First-principles data

- magnesium antimonate (P-31m, #162), elements: metals: DFT (r2SCAN) minimum anti-site pair energy 3.48 eV
- BeGeAsP (Cc, #9): DFT (r2SCAN) minimum anti-site pair energy 0.90 eV
- AuIrTe4 (P2/m): r2SCAN+rVV10 minimum anti-site pair energy 1.31 eV
- HfFeGe (P-62m, #189): DFT (r2SCAN) minimum anti-site pair energy 2.03 eV
- Fe2Pt3Al (Cmmm, #65), elements: metals: DFT (r2SCAN) minimum anti-site pair energy 0.13 eV
- half-Heusler MnPtSn: DFT (r2SCAN) minimum anti-site pair energy 0.80 eV
- Fe5Pd7 (C2/m, #12): DFT (r2SCAN) minimum anti-site pair energy -0.05 eV
- ZrTiCo4 (F-43m): DFT (r2SCAN) minimum anti-site pair energy -0.03 eV
- MgCoNi (Cmcm, #63), elements: metals: DFT (r2SCAN) minimum anti-site pair energy 0.01 eV
- ZrIrSi (Pnma, #62): DFT (r2SCAN) minimum anti-site pair energy 2.56 eV
- Fe3Ni2 (I4/mmm, #139), elements: metals: DFT (r2SCAN) minimum anti-site pair energy 0.32 eV
- GdCo2Ga (Pmma): DFT (r2SCAN) minimum anti-site pair energy 0.43 eV
- Fe3NiSi (P213, #198): DFT (r2SCAN) minimum anti-site pair energy 0.34 eV
- ZnIn2SnP4 (I-42m, #121): DFT (r2SCAN) minimum anti-site pair energy 0.17 eV
- Li2CdSnS4 (Pmn21, #31): r2SCAN+rVV10 minimum anti-site pair energy 0.28 eV
- Mn3Co4Al (Im-3m), elements: metals: DFT (r2SCAN) minimum anti-site pair energy 0.00 eV
- InTiS2 (R-3m): DFT (r2SCAN) minimum anti-site pair energy 3.78 eV
- ZrPtSn (F-43m): DFT (r2SCAN) minimum anti-site pair energy 4.32 eV
- Mn2AgZn9 (P4/mmm, #123): DFT (r2SCAN) minimum anti-site pair energy -0.04 eV
- LaCu5In (Pnnm, #58), elements: metals: DFT (r2SCAN) minimum anti-site pair energy 0.83 eV
- CdAlBiTe (R3m, #160): DFT (r2SCAN) minimum anti-site pair energy 0.43 eV
- Ru2FeSi (Fm-3m, #225): DFT (r2SCAN) minimum anti-site pair energy 0.77 eV
- TiNiIr (P63/mmc, #194): DFT (r2SCAN) minimum anti-site pair energy 1.03 eV
- UFeAl (Amm2): DFT (r2SCAN) minimum anti-site pair energy 0.91 eV